First-principles data

hydroxylated α-cristobalite SiO2(101) (4.9 OH/nm², single silanols), etch step (*O)3Si(CF3) + HCl(g) → (*O)2SiCl(CF3) + *OH (HCl breaking the Si-O back bond), 1.63 nm² cell by rev-vdW-DF2//r2SCAN+rVV10 (remark: r2SCAN+rVV10 missed its lab check on barriers) => activation barrier (from the adsorbed state) 1.61 eV, transition-state energy (relative to the separated reactants) 1.24 eV, reverse barrier 0.95 eV